Calculated properties

formula  space group  functional  result
AgC2N2Na  R-3m, rhombohedral  DFT (PBEsol)  unit-cell edge length a 3.622 Å; lattice constant c 27.20 Å; density ρ 2.948 g/cm3; mean nearest-neighbour distance 1.529 Å; average distance from Na to its 6 nearest neighbors 2.493 Å
Al9Nb2Ta  Fmmm, orthorhombic  DFT (r2SCAN)  unit-cell edge length a 5.423 Å; unit-cell edge length b 8.552 Å; lattice constant c 16.27 Å; density ρ 5.367 g/cm3; mean nearest-neighbour distance 2.708 Å